trigonal Pb2Sn2ZnTe5 in #156
functional: r2SCAN+SOC
directional harmonic mean hole mass ⟨1/m_h*⟩⁻¹: 0.242 m0

CsKAuBi in Ama2
functional: r2SCAN+D3(BJ)
remark: doubtful
directional harmonic mean hole mass ⟨1/m_h*⟩⁻¹: 1.105 m0

Mg2Cd3SSe4 in Imm2
functional: WC
directional harmonic mean hole mass ⟨1/m_h*⟩⁻¹: 0.315 m0

trigonal HfTi2SnC4 in #156
functional: GLLB-SC
directional harmonic mean hole mass ⟨1/m_h*⟩⁻¹: 0.565 m0

Cs4Na2PAs in P-6m2
functional: DFT-PBEsol
directional harmonic mean hole mass ⟨1/m_h*⟩⁻¹: 2.351 m0
arithmetic mean of the Voigt and Reuss shear moduli: 6.70 GPa
modulus of elasticity (Hill average): 16.66 GPa
elastic stiffness constant C11: 27.98 GPa
elastic stiffness constant C12: 10.88 GPa

cubic Fr2ScInI6 in #225
functional: r2SCAN+D3(BJ)-ATM
directional harmonic mean hole mass ⟨1/m_h*⟩⁻¹: 0.499 m0

orthorhombic MgGeAs2 in #33
functional: vdW-DF-cx
directional harmonic mean hole mass ⟨1/m_h*⟩⁻¹: 0.155 m0

orthorhombic ordered Ba0.25Sr0.75S in #65
functional: hybrid DFT (HSE06)
directional harmonic mean hole mass ⟨1/m_h*⟩⁻¹: 0.545 m0

orthorhombic LaLu3O4F4 in #44
functional: r2SCAN+D3(BJ)-ATM
remark: doubtful
directional harmonic mean hole mass ⟨1/m_h*⟩⁻¹: 3.328 m0

MgZn7S8 in P3m1
functional: DFT (r2SCAN)
directional harmonic mean hole mass ⟨1/m_h*⟩⁻¹: 0.479 m0
highest Gamma-point phonon wavenumber of the calculated cell: 370.2 cm^-1

orthorhombic ordered In0.5Ga0.5Se in #31
functional: DFT-PBEsol
directional harmonic mean hole mass ⟨1/m_h*⟩⁻¹: 0.419 m0
arithmetic mean of the Voigt and Reuss shear moduli: 22.82 GPa
modulus of elasticity (Hill average): 56.08 GPa
isotropic Poisson ratio (VRH): 0.229
longitudinal sound speed in the polycrystalline material: 3.285 km s⁻¹

orthorhombic In2Al2P3Sb in #25
functional: EV93
remark: doubtful
directional harmonic mean hole mass ⟨1/m_h*⟩⁻¹: 0.364 m0

rhombohedral Pb2HfZrO6 in #146
functional: DFT (r2SCAN)
directional harmonic mean hole mass ⟨1/m_h*⟩⁻¹: 0.773 m0
arithmetic mean of the Voigt and Reuss shear moduli: 23.12 GPa
modulus of elasticity (Hill average): 57.13 GPa
highest Gamma-point phonon wavenumber of the calculated cell: 662.8 cm^-1
mixing energy relative to PbHfO3 and PbZrO3 in the R-3 structure: 0.248 meV per atom
isotropic Poisson ratio (VRH): 0.235

Li2BaSrP2 in P-3m1
functional: N12
directional harmonic mean hole mass ⟨1/m_h*⟩⁻¹: 0.250 m0
arithmetic mean of the Voigt and Reuss shear moduli: 33.70 GPa
modulus of elasticity (Hill average): 80.56 GPa
elastic stiffness constant C11: 97.18 GPa
elastic stiffness constant C12: 18.41 GPa

LuGaAl2O6 in R3m
functional: r2SCAN+D3(BJ)
directional harmonic mean hole mass ⟨1/m_h*⟩⁻¹: 1.313 m0

monoclinic PbHgBr2I2 in #12
functional: rVV10
remark: doubtful
directional harmonic mean hole mass ⟨1/m_h*⟩⁻¹: 0.627 m0

orthorhombic Ga3BP4 in #25
functional: DFT (LDA)
directional harmonic mean hole mass ⟨1/m_h*⟩⁻¹: 0.229 m0

monoclinic MgCd5S4TeSe in #8
functional: DFT-PBEsol
remark: doubtful
directional harmonic mean hole mass ⟨1/m_h*⟩⁻¹: 0.347 m0

BaSrCu4O4 in I-4m2
functional: TM
remark: doubtful
directional harmonic mean hole mass ⟨1/m_h*⟩⁻¹: 1.578 m0

Ga5AlP4Sb2 in Pmm2
functional: DFT (LDA)
remark: doubtful: the gap is so narrow that the bands may be inverted
directional harmonic mean hole mass ⟨1/m_h*⟩⁻¹: 0.235 m0

cubic ordered RbCl0.25Br0.75 in #221
functional: r2SCAN+SOC
directional harmonic mean hole mass ⟨1/m_h*⟩⁻¹: 1.503 m0

monoclinic CdZn3Se2Te2 in #6
functional: SOGGA
directional harmonic mean hole mass ⟨1/m_h*⟩⁻¹: 0.182 m0

trigonal NaIrS2 in #164
functional: LDA (VWN)
directional harmonic mean hole mass ⟨1/m_h*⟩⁻¹: 0.882 m0

rhombohedral Cs3K2AgSb2 in #166
functional: DFT (LDA)
remark: doubtful
directional harmonic mean hole mass ⟨1/m_h*⟩⁻¹: 1.039 m0

monoclinic Rb2Cs2Zn4As3P in #8
functional: HLE16
directional harmonic mean hole mass ⟨1/m_h*⟩⁻¹: 0.203 m0

trigonal Cd2HgZnTe4 in #156
functional: DFT (r2SCAN)
directional harmonic mean hole mass ⟨1/m_h*⟩⁻¹: 0.159 m0

rhombohedral LaBiSc2O6 in #146
functional: DFT (LDA)
directional harmonic mean hole mass ⟨1/m_h*⟩⁻¹: 7.175 m0

rhombohedral KLi2AsBr6 in #148
functional: DFT-PBEsol
directional harmonic mean hole mass ⟨1/m_h*⟩⁻¹: 2.195 m0
arithmetic mean of the Voigt and Reuss shear moduli: 7.53 GPa
modulus of elasticity (Hill average): 19.05 GPa
elastic stiffness constant C11: 33.38 GPa
elastic stiffness constant C12: 9.88 GPa

triclinic ZnCdAlGa3O8 in #2
functional: DFT (r2SCAN)
remark: doubtful
directional harmonic mean hole mass ⟨1/m_h*⟩⁻¹: 1.963 m0

trigonal Cs3ClBr2 in #164
functional: DFT (r2SCAN)
remark: doubtful
directional harmonic mean hole mass ⟨1/m_h*⟩⁻¹: 2.346 m0

LiYS2 in P3m1
functional: DFT (r2SCAN)
directional harmonic mean hole mass ⟨1/m_h*⟩⁻¹: 0.629 m0

trigonal NaInSnF6 in #149
functional: r2SCAN+SOC
directional harmonic mean hole mass ⟨1/m_h*⟩⁻¹: 1.550 m0